- MgIn10SnTe12Se6 in P1: r2SCAN+rVV10 bulk modulus B0 23 GPa
- Nb3C2S2 in P-3m1: DFT-r2SCAN bulk modulus B0 74 GPa